First-principles data

| formula | symmetry | system | method | remark | result |
|---|---|---|---|---|---|
| HgS | P42/mnm, no. 136 | In replacing Hg, sublattice concentration 1/16 | optB86b-vdW | doubtful: it includes the strain energy of another functional's geometry | ΔE_sub -0.86 eV |
| Ag6SiSO8 | I41/amd, no. 141 | - | PBEsol | - | formation enthalpy -0.96 eV per atom |
| Al8Ge | I4/mmm | neutral Ge-on-Al antisite (next to 11 Al and 1 Ge), 27-atom cell, Ge-rich | SCAN+rVV10 | doubtful: it includes the strain energy of another functional's geometry | formation energy 0.30 eV |
| InGa6AlN8 | F-43m, no. 216 | - | r²SCAN | - | a-axis lattice constant 9.110 Å |
| SnZnS2 | - | Cu substituting for Zn in a sheet, 1 in 8 | GAM | - | net spin magnetization integrated over the cell 1 Bohr magnetons; maximum local spin moment 0.199 Bohr magnetons |
| Cu3NbSeTe3 | R3m, no. 160 | Sb replacing Se, sublattice concentration 1/4 | r2SCAN+rVV10 | doubtful: it includes the strain energy of another functional's geometry | ΔE_sub 2.01 eV |
| RhNi | I41/amd | - | HSE06 | - | DOS near EF (about ±0.4 eV) 0.878 states/eV per atom |
| Ca5Ge3O11 | P-1 | Ga substituting for Ge (site 2 of 3), 1 in 6 | DD-r2SCANH | - | computed energy separation between the highest filled and lowest empty states 4.364 eV; net spin magnetization integrated over the cell 1 Bohr magnetons; maximum local spin moment 0.814 Bohr magnetons |